DFT results

We ran r²SCAN on RbSb(SO4)F2 (space group Pna21) and found that its magnitude of the Sb quadrupole coupling constant is 488 MHz, its highest pure quadrupole resonance frequency of antimony is 145 MHz, its S-site V_zz is -3.21 ×10²¹ V/m², its η of the EFG at S is 0.63, its magnitude of the S quadrupole coupling constant is 5.38 MHz and its highest pure quadrupole resonance frequency of sulfur is 2.86 MHz.
We ran r²SCAN on Ca2ClFO (space group C2/m) and found that its magnitude of the Cl quadrupole coupling constant is 2.98 MHz, its highest pure quadrupole resonance frequency of chlorine is 1.51 MHz, its F-site V_zz is -1.70 ×10²¹ V/m² and its η of the EFG at F is 0.32.
We ran r2SCAN+rVV10 on Br6Cd2KNa (space group R3) and found that its magnitude of the Na quadrupole coupling constant is 0.571 MHz and its highest pure quadrupole resonance frequency of sodium is 0.286 MHz.
When Be2F6Zn (space group C2/c) is calculated with r²SCAN, the magnitude of the Be quadrupole coupling constant is 0.232 MHz and the highest pure quadrupole resonance frequency of beryllium is 0.126 MHz.